DFT results

Formula  Symmetry  Method  Remark  Theoretical exciton binding energy included in the optical gap [eV]
SnGeSe2  Pmc21  the Wannier-Mott model (on r²SCAN's masses and permittivity)  by the Wannier-Mott model  0.01
3C-SiC  F-43m  the Wannier-Mott model (on r²SCAN's masses and permittivity)  by the Wannier-Mott model  0.07
Cd3ZnSe4  P-43m  the Wannier-Mott model (on r²SCAN's masses and permittivity)  by the Wannier-Mott model  0.02
Mg3ZnTe4  P-43m  the Wannier-Mott model (on r²SCAN's masses and permittivity)  by the Wannier-Mott model  0.06
SnGeO4  I41md  the Wannier-Mott model (on r²SCAN's masses and permittivity)  by the Wannier-Mott model  0.16
ErZnAsO  P4/nmm  the Wannier-Mott model (on r²SCAN's masses and permittivity)  by the Wannier-Mott model; 4f levels left out  0.03
MgZn2Se3  Cc  the Wannier-Mott model (on r²SCAN's masses and permittivity)  by the Wannier-Mott model  0.05
Sc2S3  Fddd  the Wannier-Mott model (on r²SCAN's masses and permittivity)  by the Wannier-Mott model  0.07
HgCd3S4  P-43m  the Wannier-Mott model (on r²SCAN's masses and permittivity)  by the Wannier-Mott model  0.03
Ag2InGaTe4  I-4  the Wannier-Mott model (on r²SCAN's masses and permittivity)  by the Wannier-Mott model  0.01
Tm3Cu3Sb4  I-43d  the Wannier-Mott model (on r²SCAN's masses and permittivity)  by the Wannier-Mott model; 4f levels left out  0.01